Computed values

TiO2 in the rutile structure with V on 1 of the Ti sites and N on 1 of the O sites in 16 formula units, lowest-energy arrangement identified, zero stress, space group Cm (No. 8); DFT (PBEsol) (remark: not checked against measurements); ω_min of the optical phonons at Γ (48-atom cell, nonanalytic term excluded) 63 cm-1; highest zone-centre optical phonon frequency in the 48-atom cell without LO-TO splitting 962 cm-1
anatase TiO2 supercell of 16 formula units with 1 Gd substituting for Ti and 1 F for O, lowest-energy configuration found, zero stress, space group Pm; DFT (PBEsol) (remark: not checked against measurements; functionals give different space groups); ω_min of the optical phonons at Γ (48-atom cell, nonanalytic term excluded) 41 cm-1; highest zone-centre optical phonon frequency in the 48-atom cell without LO-TO splitting 827 cm-1
rock-salt MgO with 2 Al for Mg and 2 N for O in 16 formula units, lowest arrangement found, stress-free, space group Fmmm; DFT (PBEsol) (remark: not checked against measurements); ω_min of the optical phonons at Γ (32-atom cell, nonanalytic term excluded) 208 cm-1; highest zone-centre optical phonon frequency in the 32-atom cell without LO-TO splitting 707 cm-1